Computed values

| formula | symmetry | functional | result | expt. |
|---|---|---|---|---|
| ZrTiRh | No. 74 | DFT (r2SCAN) | average QTAIM charge of Zr 1.25 e; average QTAIM charge of Ti 0.75 e; average QTAIM charge of Rh -2.00 e | - |
| Li3CdSi | No. 63 | DFT (r2SCAN) | E_f -0.27 eV/atom | - |
| Mg5In4Sn2 | No. 55 | DFT (r2SCAN) | per-atom electron population of the occupied In(5s) states 1.4; centroid of the occupied In 5s PDOS (E_F = 0) -5.41 eV; per-atom electron population of the occupied In(5p) states 2.6; centroid of the occupied In 5p PDOS (E_F = 0) -3.16 eV; per-atom electron population of the occupied Sn(5s) states 1.6; centroid of the occupied Sn 5s PDOS (E_F = 0) -7.21 eV | - |
| Mg3Hf2NbN6 | No. 12 | DFT (r2SCAN) | orbital-resolved DOS at E_F for Hf 5d (eV⁻¹ per Hf atom) 0.17; orbital-resolved DOS at E_F for Nb 4d (eV⁻¹ per Nb atom) 0.95; orbital-resolved DOS at E_F for N 2p (eV⁻¹ per N atom) 0.084 | - |
| Sc2RhCuGa4 | No. 38 | DFT (r2SCAN) | average QTAIM charge of Sc 1.57 e; average QTAIM charge of Rh -1.36 e; average QTAIM charge of Cu -0.75 e; average QTAIM charge of Ga -0.26 e | - |
| SrCa6Mg5 | No. 65 | DFT (r2SCAN) | width of the hyperbolic region 0.00 eV; ⟨ε_2^inter⟩ (800–2500 nm) 30 | - |
| LiCu2UCl8 | No. 2 | r2SCAN+U | E_f -1.47 eV/atom | - |
| Ba3Pd4Bi2As2 | No. 164 | r2SCAN+rVV10 | per-atom electron population of the occupied Bi(6p) states 3.6; centroid of the occupied Bi 6p PDOS (E_F = 0) -2.86 eV; per-atom electron population of the occupied As(4s) states 1.7; centroid of the occupied As 4s PDOS (E_F = 0) -10.36 eV; per-atom electron population of the occupied As(4p) states 4.3; centroid of the occupied As 4p PDOS (E_F = 0) -2.31 eV | - |
| KAg2BiCl6 | R3 | r2SCAN+rVV10 | electron DOS mass m_de 3.1 m_0; effective density of states for electrons at T = 300 K 1.4e+20 cm^-3; energy distance from the lowest conduction band to the next 0.39 eV; hole eff. mass 1.7 m_0; hole DOS mass m_dh 7.1 m_0; effective density of states in the valence band at 300 K 4.8e+20 cm^-3 | - |
| SrAg2SiSeS3 | P1 | DFT (r2SCAN) | single-crystal elastic constant C45 3.5 GPa; single-crystal elastic constant C46 0.4 GPa; single-crystal elastic constant C56 -1.4 GPa | - |
| CsTmSiS4 | P212121 | r2SCAN+rVV10 | shear modulus μ 15.6 GPa; elastic modulus (E) 40.0 GPa; Poisson ratio (ν) 0.28; mass density 4.20 g/cm3; K 29.5 GPa; universal anisotropy index A^U 1.7 | CsTmSiS4 (orthorhombic): density = 4.12 g/cm³ (from X-ray cell) |
| VCr2Co5 | No. 139 | DFT (r2SCAN) | DOS at the Fermi level 0.58 per eV per atom | - |
| BiZrIrO6 | No. 163 | DFT (r2SCAN) | E_f -1.83 eV/atom | - |
| HfNiCuIn | No. 216 | DFT (r2SCAN) | single-crystal elastic constant C11 196 GPa; single-crystal elastic constant C12 126 GPa; single-crystal elastic constant C44 87.3 GPa | - |
| Na2BaThF8 | No. 5 | DFT (r2SCAN) | formation energy relative to the convex hull 13 meV atom⁻¹; cohesive energy per atom 5.34 eV/atom; mass density 4.83 g/cm3; E_form (SOC) -3.911 eV/atom | - |
| Y2MgRh4Ga3 | No. 115 | DFT (r2SCAN) | average QTAIM atomic volume of Y 15.9 Å³; average QTAIM atomic volume of Mg 6.0 Å³; average QTAIM atomic volume of Rh 23.9 Å³; average QTAIM atomic volume of Ga 15.7 Å³ | - |